With PET-OMat-S (machine-learned potential), we obtain for monoclinic LaRhSi2 (P21/m, #11) a B0 of 108 GPa.